Computed values

crystal & symmetry & case & functional & result \\
\hline
ordered SnSe$_{0.5}$Te$_{1.5}$ & P3m1 & - & rev-vdW-DF2 & volume 31 A^3/atom \\
NbW & Cmmm & [010] axis strained uniaxially by +1.5% & PBEsol & a 3.194 Å; cell length b 4.583 Å; length of lattice vector c 4.507 Å; density ρ 13.93 g/cm3; average nearest-neighbor distance ⟨d$_{NN}$⟩ 2.762 Å; minimum distance from W to its nearest neighbors 2.762 Å \\
Li$_{5}$Cr$_{2}$Fe$_{5}$O$_{12}$ & C2 & - & r2SCAN & highest spin magnetic moment among all atomic sites 4.090 μ_B \\
ZnMnTe$_{2}$ & Pmmm & - & PBEsol & volume 22 A^3/atom \\
PbBr$_{2}$ & - & 2D slab & HSEsol & VBM depth below vacuum 7.8 eV \\
La2RuGaO6 & P4/mmm & - & r2SCAN & density of states N(E) averaged over approximately E$_{F}$ ± 0.2 eV 0.172 states/eV per atom; spin polarization around the Fermi energy -90.72 %; highest spin magnetic moment among all atomic sites 0.762 μ_B \\
ordered GeSe$_{0.5}$Te$_{0.5}$ & R$\bar{3}$m & at p = 0.5 GPa & PBE & ΔV/V$_{0}$ -0.923 % \\
ordered SnS$_{0.25}$Se$_{0.75}$ & Pmmm & - & PET-OMAD-S (machine-learned potential) & volume 26 A^3/atom \\